Compound & Case & Method & Remark & Log10 of the rate constant of crossing the barrier in s⁻¹ (from the adsorbed state, 1000 °C) \\
\hline
otherwise H-terminated Si(111) & reaction GeH4(g) → GeH3* + H* (dissociative adsorption) at two neighbouring top atoms (bare Si and bare Si), 1.15 nm² cell & transition-state theory on rev-vdW-DF2//r2SCAN+rVV10 & r2SCAN+rVV10 missed its lab check on barriers & 11.1 \\